La3GeS2 (P-3m1) / GGA-PBEsol (remark: without LO-TO splitting) / highest phonon wavenumber at q = 0 (without LO–TO splitting) 235 cm⁻¹